DFT results

compound	space group	system	method	remark	result
Y5AuTe4	I4/m, no. 87	-	PET-OMAD-S (machine-learned potential)	-	volume 27.5 Å³/atom
(100)-oriented YVGe surface	P4/nmm, no. 129	7.7 Å film	PBEsol	-	work function 3.62 eV
Li10N3Br	P-6m2	neutral Li vacancy (12-fold site), 28-atom cell	PBEsol+D3	-	net spin moment of the cell 1 μB; largest spin moment on one atom 0.442 μB
ScNi2Ge2	I4/mmm, no. 139	Y-on-Sc substitution, 1 in 5	r²SCAN	-	lattice constant a 3.929 Å; lattice constant c 9.781 Å; mean distance from the doped site to its 16 nearest neighbours 3.095 Å; change in volume per atom 1.474 %
B2 PdAl	-	Pt-on-Al substitution, 12.5% Pt	PBEsol	-	density of states within about 0.4 eV of the Fermi level 0.365 states/eV per atom
SmB2C2	P4/mbm	-	PBEsol	-	net moment 1.12 μB/atom
AsNF2	Cmc21, no. 36	-	HSE06+D3	-	calculated band gap 4.98 eV
CsCdTlCl6	P312, no. 149	-	MACE-MPA-0 (machine-learned potential)	-	volume 37.3 Å³/atom
Zr6NbMoC8	C2/m, no. 12	S-on-C substitution (site 2 of 4), 1 in 24	r²SCAN	doubtful: the cell's symmetry or starting geometry may have kept it from a lower structure	density of states within about 0.4 eV of the Fermi level 0.235 states/eV per atom
Pt2Al	-	(100) film, about 11 Å thick, with Au for the outermost Pt	PBEsol	-	density of states within about 0.2 eV of the Fermi level 0.434 states/eV per atom
alpha-quartz GeO2	P3121	Mo substituting for Ge, 1 in 9	r²SCAN	doubtful: differences from other cells or methods may come from unequal k-meshes, smearings or other settings	largest spin moment on one atom 1.113 μB
FeMoO4	F-43m, no. 216	neutral Fe-site vacancy, 24-atom cell, from the pure elements	r²SCAN	doubtful	defect formation energy 1.33 eV
(001)-oriented IrNi surface	I41/amd, no. 141	5.6 Å film	r²SCAN	-	mean distance to the nearest neighbour 2.564 Å; distance between the film's outermost nuclei 3.666 Å; shortest distance between two atoms 2.559 Å
BaZn2Sb2	-	(100) thin film, about 13 Å thick (on the ordered crystal's own axes)	SOGGA	-	density of states within about 0.2 eV of the Fermi level 0.379 states/eV per atom
(001)-oriented Ti2Nb3N5 surface	C2/m, no. 12	19.4 Å film	WC	doubtful: it includes the strain energy of another functional's geometry	surface energy 2.13 J/m2
(100)-oriented Li2ZnSiS4 surface	I-4, no. 82	11.1 Å film	r²SCAN	-	electron affinity 3.21 eV
Ca3Mg2Ag	C2/m, no. 12	neutral antisite Mg on the Ca sublattice (next to 3 Ag, 6 Ca and 5 Mg), 36-atom cell, from the pure elements	r2SCAN+rVV10	-	defect formation energy 0.35 eV
In5AlPSb5	P1, no. 1	neutral interstitial O, 36-atom cell, from the pure elements	LDA	doubtful: it includes the strain energy of another functional's geometry	defect formation energy -2.44 eV
Al5N4P	Imm2	-	TM	-	density of states within about 0.4 eV of the Fermi level 0.051 states/eV per atom
Hf2CuGa2	P4/mbm	(100) surface, 12.7 Å film	PBEsol	-	surface energy 2.10 J/m2
NiPS	Pca21	-	HSE12s	-	density of states within about 0.4 eV of the Fermi level 0.460 states/eV per atom
HfP2O6Cl2	P-3m1, no. 164	-	vdW-DF-C09	doubtful: it relaxed to a cell whose proportions differ from the given one's by over 8%	energy of formation -2.47 eV/atom
AlSb	P42/mnm	(100) surface, 15.0 Å film	BLYP	doubtful: it includes the strain energy of another functional's geometry	surface energy 0.43 J/m2
rutile MgF2	P42/mnm, no. 136	Bi-on-Mg substitution, 1 in 8	TASK	doubtful: differences from other cells or methods may come from unequal k-meshes, smearings or other settings	largest spin moment on one atom 0.497 μB